DFT results

| compound | symmetry | case | method | (-/+) charge transition level above the VBM [eV] | (-/+) charge transition level below the CBM [eV] |
|---|---|---|---|---|---|
| As1 In1 S3 | #36 | H interstitial (H_i) | DFT-HSE06 | 1.05 | 0.45 |